| crystal | symmetry | system | theory | single-atom sulfur binding energy in the host [eV] | volume occupied by a single inserted S atom [Å³] | ΔM_tot of the cell on adding one S atom [μB] |
|---|---|---|---|---|---|---|
| Sn5Te7 | C2/m | interstitial S | r2SCAN+rVV10 | -0.57 | 32.6 | 0.00 |